Simulation summary

Within r2SCAN + T-matrix and Boltzmann transport, an iridium-on-silicon substitution in beta-trisilicon tetranitride (No. 176) (N<sub>defect</sub> = 1e20 cm^-3, charge state +1, free-carrier scattering omitted) (remark: this method missed its lab check on dopants that give free carriers; the defect's scattering is probably a little low; this method makes the pure crystal's conductivity far too high) is found to have a mean phonon-defect scattering rate from the force-constant change alone (2 THz) of 1.3 ns⁻¹, a mean phonon-defect scattering rate from the force-constant change alone (3 THz) of 16 ns⁻¹, a mean phonon-defect scattering rate from the force-constant change alone (4 THz) of 37 ns⁻¹, a mean phonon-defect scattering rate from the force-constant change alone (6 THz) of 170 ns⁻¹, a mean phonon-defect scattering rate from the force-constant change alone (8 THz) of 150 ns⁻¹ and a mean phonon-defect scattering rate from the force-constant change alone (12 THz) of 120 ns⁻¹.

the gas-phase oxidative addition Pt(acac)2 + CH4 → PtH(acac)2(CH3) (acac: acetylacetonate) was studied in ωB97X-D3(BJ), where its Hirshfeld charge on the Pt in the product equals 0.56 e.

Within HSE06 hybrid DFT, the O_2Ge≡Si• center near the SiO<sub>2</sub>/Ge(001) interface (1.1 Å into the amorphous SiO2 from interface 2, total charge 0, reaction: Si• + H2 → Si-H + H) (remark: one path at one site in one model; the dangling bond's spin starts on another atom; the bonds that change differ from those named; the released atom ends up bonded, not free; this method missed its lab check) is found to have an energy of the initial state relative to the neutral dangling bond alone and H2 in the gas of -0.52 eV, an energy of the transition state relative to the neutral dangling bond alone and H2 in the gas of 1.09 eV and an energy of the final state relative to the neutral dangling bond alone and H2 in the gas of -0.33 eV.

Within PBEsol + Landauer transport, the titanium-containing Σ = 3 (112)[1-10] symmetrical tilt boundary in face-centred cubic Rh (substituted for Rh, areal solute concentration 1.41 atoms/nm²) (remark: the same calculation in r2SCAN missed its lab check on pure metals' clean boundaries; may not be converged) is found to have a specific resistance added to the clean boundary's of 0.043 fΩ m², a specific resistance of 0.429 fΩ m², a mean electron reflection probability of 49.6 % and a Landauer conductance per area of 1.157 ×10¹⁵ S/m².

Within r2SCAN meta-GGA, an O atom (bonded to 2 Ga and 1 Zn; 2.76 Å from the defect) at interstitial H (charge -1; as a hydroxyl; nearest metals Zn at 2.5 Å, Ga at 2.5 Å, Ga at 2.6 Å, Zn at 2.9 Å and Ga at 3.1 Å) in a-In–Ga–Zn–O with cation ratio In:Ga:Zn = 1:2:1 (remark: such values missed their lab check; a learned potential made the glass; it may ionize in a larger cell; metals trap two of the electrons, and in HSE06 such forms are almost never as stable as charge +1; includes a lasting rearrangement of the glass) is found to have a quadrupole coupling C_Q of ¹⁷O of 5.28 MHz and a field-gradient asymmetry η of 0.52.

a bilayer of H-WSeTe (Te-W-Se from the bottom) on H-WSeTe (Se-W-Te from the bottom) sliding from AbA BaB to AbA CbC stacking (stacking listed bottom to top, anions in uppercase) was studied in optB86b-vdW (remark: not checked against measurements), where its lattice constant (fixed at the lone layer's) equals 3.410 Å.

Within r2SCAN meta-GGA, hydrogen at an interstitial site in cobalt metal (No. 225) (supercell, N<sub>sites</sub> = 108) is found to have a magnetic moment of H of 0.02 μB.

Within rev-vdW-DF2 on r2SCAN+rVV10 geometries, one Cl2 molecule in non-crystalline TiSi<sub>2</sub>O<sub>6</sub> (at one cell's bottleneck, in a ring of 4 Ti, 5 Si and 9 O atoms, centred 2.2 Å from the nearest atom of the undisturbed glass, closest contact Cl to O 2.61 Å) (remark: not checked against measurements; a learned potential made the glass; bonds of the glass change; for the intact gas, which may also react with the glass; counted from a lower form of the glass; a lower path may be missing) is found to have a barrier to permeation (highest point of the easiest path through the glass, relative to the free gas) of 2.23 eV and a barrier to diffusion (highest point of the easiest path through the glass, relative to the lowest site) of 2.12 eV.

Within rev-vdW-DF2//r2SCAN+rVV10, the reaction N2H4(g) → N2H3* + H* (dissociative adsorption; N2H3 goes to the In atom and H to the N atom) at two top atoms that face each other across a trough (bare In and bare N) on InN(10-10) surface without adsorbates (A = 1.61 nm² per surface cell) (remark: r2SCAN+rVV10 missed its lab check on barriers) is found to have an activation barrier (from the adsorbed state) of 0.12 eV, a transition-state energy (relative to the separated reactants) of -1.62 eV and a reverse barrier of 0.57 eV.

Within HSE06 hybrid DFT, Hf on Al's site next to Li on Al's site in wurtzite AlN (P63mc) (in its lowest form at each charge) (remark: not checked against measurements) is found to have a relaxation volume (charge -1, Fermi level at the valence band top) of 9.7 Å³, a relaxation volume (charge -1, Fermi level at the conduction band bottom) of 2.7 Å³, a slope of the formation energy with tensile biaxial strain in the (001) plane (charge -1, Fermi level at the valence band top) of -439 meV/%, a slope of the formation energy with tensile strain under uniaxial stress along [100] (charge -1, Fermi level at the valence band top, minimum over orientations) of -168 meV/% and a slope of the formation energy with tensile strain under uniaxial stress along [100] (charge -1, Fermi level at the valence band top, maximum over orientations) of -150 meV/%.

the reaction CH3OH* → CH2OH* + H* on Ir(211) precovered with 1.6 hfac per nm² (1.82 nm² cell, hfac: hexafluoroacetylacetonate) was studied in harmonic transition-state theory on r2SCAN+rVV10//rev-vdW-DF2 (remark: the same calculation in rev-vdW-DF2 missed its lab check on clean surfaces' barriers), where its log10 of the forward rate constant in s⁻¹ (200 °C) equals 8.3, its log10 of the forward rate constant in s⁻¹ (300 °C) equals 9.1, its log10 of the forward rate constant in s⁻¹ (400 °C) equals 9.6 and its log10 of the backward rate constant in s⁻¹ (300 °C, per site at unit coverages) equals 3.0.

Within r2SCAN meta-GGA, F migration by the interstitial mechanism in Ti5Si3 (P63/mcm) (at the highest saddle for diffusion along [001], F next to 3 Ti) (remark: rough, from a coarse k-mesh) is found to have a relaxation volume of 9.6 Å³.

Within transition-state theory on ωB97M-V//r2SCAN+rVV10, the reaction O-AlMe2* + H2O → O-AlMe(OH)* + CH4 (co-reactant's ligand exchange; following O-H* + AlMe3 → O-AlMe2* + CH4; the grafted Al is bonded to one O and one OH of the surface) on amorphous HfO<sub>2</sub> surface with an OH density of 6.7 nm⁻² (A = 1.19 nm² per surface cell) (remark: r2SCAN+rVV10 missed its lab check on barriers; a higher saddle may lie on the way; one patch of a glass that a learned potential made; the barrier may be largely the molecule's release from another site; this method's largest rise lies between other states) is found to have a log10 of the rate of crossing the barrier in s⁻¹ (from the gas at 1 Torr, per free site, 100 °C) of -1.3, a log10 of the rate of crossing the barrier in s⁻¹ (from the gas at 1 Torr, per free site, 200 °C) of -0.7, a log10 of the rate of crossing the barrier in s⁻¹ (from the gas at 1 Torr, per free site, 300 °C) of -0.3, a log10 of the rate of crossing the barrier in s⁻¹ (from the gas at 1 Torr, per free site, 400 °C) of 0.0, a log10 of the rate constant of crossing the barrier in s⁻¹ (from the adsorbed state, 100 °C) of 1.3 and a log10 of the rate constant of crossing the barrier in s⁻¹ (from the adsorbed state, 200 °C) of 3.8.

Within optB88-vdW//rev-vdW-DF2, the reaction 9 Cu(P(CH3)3)(acac)(g) + 13 Al(C2H5)3(g) → Cu9Al4(s) + 9 Al(C2H5)2(acac)(g) + 9 P(CH3)3(g) + 21 C2H4(g) + 21/2 H2(g) (acac: acetylacetonate) (remark: this method missed its lab check, putting depositions too far uphill) is found to have an electronic reaction energy of -5.40 eV, a reaction free energy with each gas at 1 bar (200 °C) of -23.94 eV, a reaction free energy with each gas at 1 bar (300 °C) of -27.15 eV and a reaction free energy with each gas at 1 bar (400 °C) of -30.32 eV.

Within rev-vdW-DF2 with HSE06 band edges, a silver-on-yttrium substitution in yttrium aluminum nitride (YAl<sub>3</sub>N<sub>4</sub>) (No. 8) (ordered alloy, chemical potentials referenced to the elemental phases) (remark: not checked against measurements) is found to have a formation energy with Fermi level in mid gap of 5.62 eV and a most stable charge with Fermi level in mid gap of -1 e.

An O atom (neighbours In at 2.08 Å (which has 4 O), In at 2.10 Å (4 O), In at 2.17 Å (5 O); 2.58 Å from the defect) at an O vacancy holding one H (charge +1; as H on metal; the missing O was bonded to 2 In and 1 Ga; nearest metals Ga at 1.7 Å, In at 2.2 Å, In at 2.3 Å, Ga at 3.0 Å and Zn at 3.1 Å) in amorphous InGaZnO4 of low density (4.75 g/cm³) was studied in r2SCAN meta-GGA (remark: not checked against measurements; a learned potential made the glass; without the cell's charged background, about 0.2 eV higher per unit of positive charge; with the core hole its sign may differ), where its initial-state O 1s binding-energy shift (relative to its element's mean in the defect-free film) equals 0.30 eV and its initial-state O 1s binding-energy shift (relative to the same atom without the defect) equals 0.50 eV.